a free-standing (-111) film of 6 cation layers cut from monoclinic (P21/c) ZrO2, bare, doped with 2 N for O and 1 O vacancy per 44 Å² cell, dopants in the middle layers
functional: r2SCAN on r2SCAN+rVV10 geometries
remark: not checked against measurements
N dopant formation energy with NH3 as the source and H2O as the sink: 3.186 eV per N
absolute change on doping in the vacuum-level difference between the two faces: 0.24 eV

a free-standing (001) film of 6 cation layers cut from monoclinic (P21/c) HfO2, 2×1 cell, bare, doped with 2 N for O and 1 O vacancy per 53 Å² cell, dopants in the middle layers
functional: r2SCAN+rVV10
remark: not checked against measurements
N dopant formation energy with NH3 as the source and H2O as the sink: 3.438 eV per N
absolute change on doping in the vacuum-level difference between the two faces: 0.15 eV